Computed values

We ran PBEsol on Au2Nb [P6/mmm] and found that its phonon-limited resistivity at 300 K along the best direction is 8.61 μΩ cm, its ratio of the highest to the lowest resistivity by direction is 2.91, its phonon-limited resistivity at 77 K by Ziman's formula is 2.34 μΩ cm, its rise of the phonon-limited resistivity with temperature at 300 K is 0.36 % per K, its Drude lifetime of the electrons at 300 K is 14.4 fs and its plasma energy in PBEsol is 4.71 eV.
When SrPdH3 [Pm-3m] is calculated with PBEsol, the phonon-limited resistivity at 300 K along the best direction is 4.93 μΩ cm, the ratio of the highest to the lowest resistivity by direction is 1.00, the phonon-limited resistivity at 77 K by Ziman's formula is 0.23 μΩ cm, the rise of the phonon-limited resistivity with temperature at 300 K is 0.772 % per K, the Drude lifetime of the electrons at 300 K is 31.9 fs and the plasma energy in PBEsol is 5.58 eV.
We ran r2SCAN on Cu2LiSn [P63/mmc] and found that its phonon-limited resistivity at 300 K along the best direction is 6.82 μΩ cm, its ratio of the highest to the lowest resistivity by direction is 1.13, its phonon-limited resistivity at 77 K by Ziman's formula in r2SCAN is 1.26 μΩ cm, its rise of the phonon-limited resistivity with temperature at 300 K in r2SCAN is 0.36 % per K, its Drude lifetime of the electrons at 300 K in r2SCAN is 17.5 fs and its plasma energy in r2SCAN is 6.15 eV.
We ran PBEsol on fluorite-type ScH2 [Fm-3m] and found that its phonon-limited resistivity at 300 K along the best direction is 11.08 μΩ cm, its ratio of the highest to the lowest resistivity by direction is 1.00, its phonon-limited resistivity at 77 K by Ziman's formula is 0.78 μΩ cm, its rise of the phonon-limited resistivity with temperature at 300 K is 0.46 % per K, its Drude lifetime of the electrons at 300 K is 19.3 fs and its plasma energy in PBEsol is 4.79 eV.
We ran r2SCAN on LiLa2Sn4 [Amm2] and found that its phonon-limited resistivity at 300 K along the best direction is 25.20 μΩ cm.
When 211 MAX phase AlCTi2 is calculated with r2SCAN, the phonon-limited resistivity at 300 K along the best direction is 8.45 μΩ cm, the ratio of the highest to the lowest resistivity by direction is 3.92, the phonon-limited resistivity at 77 K by Ziman's formula in r2SCAN is 0.66 μΩ cm, the rise of the phonon-limited resistivity with temperature at 300 K in r2SCAN is 0.449 % per K, the Drude lifetime of the electrons at 300 K in r2SCAN is 27.8 fs and the plasma energy in r2SCAN is 3.95 eV.
We ran r2SCAN on CaGa [Cmcm] and found that its phonon-limited resistivity at 300 K along the best direction is 21.42 μΩ cm, its ratio of the highest to the lowest resistivity by direction is 4.40, its phonon-limited resistivity at 77 K by Ziman's formula in r2SCAN is 8.33 μΩ cm, its rise of the phonon-limited resistivity with temperature at 300 K in r2SCAN is 0.35 % per K, its Drude lifetime of the electrons at 300 K in r2SCAN is 6.9 fs and its plasma energy in r2SCAN is 4.19 eV.
We ran PBEsol on TiGePo [P4/nmm] and found that its phonon-limited resistivity at 300 K along the best direction is 15.45 μΩ cm, its ratio of the highest to the lowest resistivity by direction is 9.45, its phonon-limited resistivity at 77 K by Ziman's formula is 2.86 μΩ cm, its rise of the phonon-limited resistivity with temperature at 300 K is 0.38 % per K, its Drude lifetime of the electrons at 300 K is 24.7 fs and its plasma energy in PBEsol is 3.00 eV.
When Al4Ni3 [P4/mmm] is calculated with PBEsol, the phonon-limited resistivity at 300 K along the best direction is 6.84 μΩ cm, the ratio of the highest to the lowest resistivity by direction is 1.17, the phonon-limited resistivity at 77 K by Ziman's formula is 0.92 μΩ cm, the rise of the phonon-limited resistivity with temperature at 300 K is 0.38 % per K, the Drude lifetime of the electrons at 300 K is 15.0 fs and the plasma energy in PBEsol is 6.74 eV.
When CuNiSb2 [P-3m1] is calculated with r2SCAN, the phonon-limited resistivity at 300 K along the best direction is 7.96 μΩ cm, the ratio of the highest to the lowest resistivity by direction is 1.71, the phonon-limited resistivity at 77 K by Ziman's formula in r2SCAN is 1.69 μΩ cm, the rise of the phonon-limited resistivity with temperature at 300 K in r2SCAN is 0.35 % per K, the Drude lifetime of the electrons at 300 K in r2SCAN is 13.6 fs and the plasma energy in r2SCAN is 6.23 eV.
We ran PBEsol on CTa [P63/mmc] and found that its phonon-limited resistivity at 300 K along the best direction is 25.22 μΩ cm, its ratio of the highest to the lowest resistivity by direction is 1.31 and its resistivity at 300 K of a square wire 8 nm wide is 45.0 μΩ cm.
We ran PBEsol on KNi3HgS2 [R-3m] and found that its phonon-limited resistivity at 300 K along the best direction is 6.09 μΩ cm, its ratio of the highest to the lowest resistivity by direction is 136.32 and its resistivity at 300 K of a square wire 8 nm wide is 11.8 μΩ cm.
We ran PBEsol on BeSiZr [P-6m2] and found that its phonon-limited resistivity at 300 K along the best direction is 11.48 μΩ cm, its ratio of the highest to the lowest resistivity by direction is 1.15, its phonon-limited resistivity at 77 K by Ziman's formula is 1.04 μΩ cm, its rise of the phonon-limited resistivity with temperature at 300 K is 0.44 % per K, its Drude lifetime of the electrons at 300 K is 64.5 fs and its plasma energy in PBEsol is 2.46 eV.
We ran PBEsol on half-Heusler MgPdSb and found that its phonon-limited resistivity at 300 K along the best direction is 10.00 μΩ cm, its ratio of the highest to the lowest resistivity by direction is 1.00, its phonon-limited resistivity at 77 K by Ziman's formula is 1.77 μΩ cm, its rise of the phonon-limited resistivity with temperature at 300 K is 0.355 % per K, its Drude lifetime of the electrons at 300 K is 12.7 fs and its plasma energy in PBEsol is 6.21 eV.
We ran PBEsol on Cu2LiP2 [I4/mmm] and found that its phonon-limited resistivity at 300 K along the best direction is 8.35 μΩ cm, its ratio of the highest to the lowest resistivity by direction is 1.30 and its resistivity at 300 K of a square wire 8 nm wide is 26.7 μΩ cm.
When InMg2 [P-62m] is calculated with PBEsol, the phonon-limited resistivity at 300 K along the best direction is 9.99 μΩ cm, the ratio of the highest to the lowest resistivity by direction is 1.39, the phonon-limited resistivity at 77 K by Ziman's formula is 2.43 μΩ cm, the rise of the phonon-limited resistivity with temperature at 300 K is 0.35 % per K, the Drude lifetime of the electrons at 300 K is 10.0 fs and the plasma energy in PBEsol is 6.30 eV.